{"formula": "Pt-Ga compound Pt2Ga3", "case": "(0001) slab, approx. thickness 10 Å, Al instead of the outermost Ga", "xc": "DFT (PBEsol)", "mean nearest-neighbour (NN) spacing [Å]": 2.562, "height difference Δz between the highest and lowest atoms [Å]": 8.669, "substituent–host NN distance in the slab [Å]": 2.573}